With r2SCAN+U, we obtain for Al$_2$TiV$_2$O$_{10}$ (P2$_1$/m) a theoretical band gap of 2.9 eV. Calculations on V2Mo2O11 (Imm2) with DFT-HSE06 yield a theoretical band gap of 2.8 eV.